Calculated properties

With r2SCAN+rVV10 shifted to the HSE06 gap, we obtain for K$_{2}$Sc$_{2}$ZrSe$_{6}$ (C2/m) a computed optical absorption onset relative to E$_{g}$ of 0.71 eV, a threshold energy for direct absorption of 10 per micrometer of 2.63 eV, a direct absorption coefficient at 589 nm of 0.00 per μm and a maximum theoretical PV efficiency for a 0.5-micrometer-thick absorber (direct absorption only) of 7.6 %.
With r2SCAN+rVV10, we obtain for Ca$_{2}$NiZn (R3m) a mean atoms-in-molecules (AIM) charge on Ca of 1.05 e, a mean atoms-in-molecules (AIM) charge on Ni of -1.34 e and a mean atoms-in-molecules (AIM) charge on Zn of -0.75 e.
Calculations on Sr$_{2}$YHfO$_{6}$ (P2$_{1}$/c) with r²SCAN yield a D(E$_{F}$) of 0.71 per eV per atom.
Calculations on TiTa$_{6}$Ru$_{5}$ (Cmmm) with r²SCAN yield a Ti 3d partial density of states at the Fermi level per eV per Ti atom of 0.46, a Ta 5d partial density of states at the Fermi level per eV per Ta atom of 0.56 and a Ru 4d partial density of states at the Fermi level per eV per Ru atom of 0.70.
Calculations on MoNiP$_{8}$ (P$\bar{3}$1c) with r²SCAN yield a small-sphere absorption in water over the 400–700 nm range of 9.5 μm²/μm³ and a small-sphere absorption in water over the 700–1350 nm range of 3.3 μm²/μm³.
With r2SCAN+rVV10, we obtain for TlAcMnSe$_{3}$ (P2$_{1}$/m) a nearest-neighbour bond length d(Mn–Se) of 2.50 angstrom, a nearest-neighbour bond length d(Ac–Se) of 3.08 angstrom and a nearest-neighbour bond length d(Tl–Se) of 3.24 angstrom.
Calculations on Ag4ZnAl (Cmmm) with r²SCAN yield a bare plasma frequency ω$_{pl}$ of 8.16 eV, a r.m.s. Fermi speed of 13.1 ×10⁵ m/s, a figure of merit ρ$_{0λ}$ of 9.90 ×10⁻¹⁶ Ω m², a min. plasma freq. of 7.37 eV, a highest plasma frequency ω$_{p}$ in any direction of 8.58 eV and a ρλ product along the best axis of 9.10 ×10⁻¹⁶ Ω m².
Calculations on MgAg$_{3}$Zn$_{8}$ (P3m1) with r²SCAN yield an atomic volume of 15.2 Å³ per atom.
Calculations on La$_{2}$LuRhO$_{6}$ (P2$_{1}$/c) with r²SCAN yield an energy separation ΔE to the next valence band of 0.00 eV.
With r2SCAN+rVV10, we obtain for Cs$_{2}$CaYbAs$_{2}$ (P$\bar{4}$m2) a nearest-neighbour bond length d(Ca–As) of 2.94 angstrom, a nearest-neighbour bond length d(Yb–As) of 2.94 angstrom and a nearest-neighbour bond length d(Cs–As) of 3.69 angstrom.
Calculations on Ba$_{2}$In$_{2}$Si$_{3}$O$_{10}$S (Pca2$_{1}$) with r²SCAN yield a bandgap pressure coefficient α$_{P}$ of 44.5 meV/GPa, a computed band gap volume deformation potential of -3.89 eV, a computed volume deformation potential of the minimum direct band gap of -4.20 eV and a bulk modulus of elasticity of 87.4 GPa.
Calculations on Fe4OF6 (P-1) with r2SCAN+U yield a nearest-neighbour bond length d(Fe–O) of 1.94 angstrom and a nearest-neighbour bond length d(Fe–F) of 1.98 angstrom.
Calculations on Ba$_{2}$MnZrS$_{5}$ (Cmc2$_{1}$) with r2SCAN+rVV10 yield a number of electrons in occupied 5p states per Ba atom of 6.0, a centroid of the occupied Ba 5p PDOS (E$_{VBM}$ = 0) of -12.15 eV, a number of electrons in occupied 3d states per Mn atom of 5.3, a centroid of the occupied Mn 3d PDOS (E$_{VBM}$ = 0) of -2.17 eV, a number of electrons in occupied 4d states per Zr atom of 2.6 and a number of electrons in occupied 3p states per S atom of 5.1.
With r²SCAN, we obtain for GdPaRh2 (P21/m) an enthalpy of formation of -0.88 eV/atom.
With r²SCAN, we obtain for CaRhZn$_{2}$Ga (Imm2) an interband contribution to ε$_{2}$ at 0.5 eV of 113, an interband contribution to ε$_{2}$ at 0.75 eV of 52, an interband contribution to ε$_{2}$ at 1 eV of 30, an interband contribution to ε$_{2}$ at 1.25 eV of 22, an interband contribution to ε$_{2}$ at 1.5 eV of 16 and an interband contribution to ε$_{2}$ at 2 eV of 11.
Calculations on Fe$_{2}$HfSnO$_{6}$ (P1) with r2SCAN+U yield a Bader volume averaged over Fe sites of 10.0 Å^3, a Bader volume averaged over Hf sites of 10.0 Å^3, a Bader volume averaged over Sn sites of 9.9 Å^3 and a Bader volume averaged over O sites of 12.8 Å^3.